First-principles data

Hf5RhSb2 [I4/mcm], (101) surface, 12.2 Å film | DFT-PBEsol | density of states within about 0.2 eV of the Fermi level 1.004 states/eV per atom
(11-20)-oriented hexagonal Zr4SnC2Se surface [P-6m2], d_slab = 5.1 Å | DFT-PBEsol | calculated band gap 0.00 eV
tetragonal Mg4Pt5Cu [P4/mmm] | MACE-MPA-0 (machine-learned potential) | elastic constant C44 83.78 GPa | Poisson's ratio (Hill average) 0.318 | longitudinal speed of sound in a polycrystal 4.032 km/s | transverse speed of sound in a polycrystal 2.081 km/s | elastic Debye temperature 278.9 K
(11-20)-oriented rhombohedral Ba2PtCu surface [R3m], d_slab = 8.9 Å | DFT-PBEsol | work function 2.64 eV
orthorhombic SrCaPd2O6 [Amm2] | DFT-r2SCAN | density 6.143 g/cm³ | mean distance to the nearest neighbour 2.093 Å | lattice constant a 7.511 Å | lattice constant b 3.139 Å | lattice constant c 10.01 Å | mean distance from Ca to its 8 nearest neighbours 2.449 Å
monoclinic MnSnS4 [P2/m], two-dimensional (2D) nanosheet, 1 monolayer | rVV10 | energy of formation -0.47 eV/atom
Hf2Ti3Rh [R-3m], neutral Hf vacancy, 24-atom cell, from the pure elements | DFT-HSE06 (remark: doubtful: it includes the strain energy of another functional's geometry) | defect formation energy 3.67 eV
trigonal Ta10Ga6C [P-31m], Pb-on-Ga substitution, 1-in-12 replacement | DFT (LDA) | density of states within about 0.4 eV of the Fermi level 0.441 states/eV per atom
MnGeCl4 [C2/m], sheet, 2 layers | DFT (LDA) | cleavage energy 0.22 J/m2
monoclinic Ba4Ca5Se3Te6 [C2] | DFT-PBEsol | hole mass (harmonic mean over directions) 0.372 m_e | energy of mixing from Ca3SeTe2 and Ba3SeTe2 in the P-3m1 structure 48.32 meV/atom
tetragonal Ta2Ti5WMo4 [I4/mmm] | DFT-r2SCAN | bulk modulus 186 GPa
(11-20)-oriented trigonal SrVZnF6 surface [P312], d_slab = 10.8 Å | PBEsol+DMFT | largest lasting moment of a d shell in the paramagnet 2.991 μB | largest instantaneous moment of a d shell 3.019 μB